Computed values

Within DFT (r2SCAN), tetragonal Sc3Ru2Pt intermetallic (No. 123) is found to have a formation energy of -0.9 eV/atom.
Within DFT (PBEsol), a neutral vacant N site (Va_N) in hexagonal barium cerium nitride (BaCeN2) (No. 194) (calculated in a cell of 32 atoms) (remark: doubtful: the moment doesn't fit the electron count, so bands are partly filled on this k-mesh) is found to have a calculated widest gap near the Fermi level of 0.359 eV and a calculated gap between filled and empty levels of 0.000 eV.
cubic V7Ru intermetallic (No. 229) was studied in DFT (PBEsol), where its density of states within about 0.4 eV of the Fermi level equals 1.281 states/eV per atom.
Within MACE-MPA-0+D3(BJ) (machine-learned potential), tetragonal silver thallium aluminum sulfide (Ag2TlAlS4) (No. 82) is found to have an elastic constant C44 of 20.35 GPa, a Poisson's ratio (Hill average) of 0.400, a longitudinal speed of sound in a polycrystal of 3.759 km/s, a transverse speed of sound in a polycrystal of 1.532 km/s and an elastic Debye temperature of 181.8 K.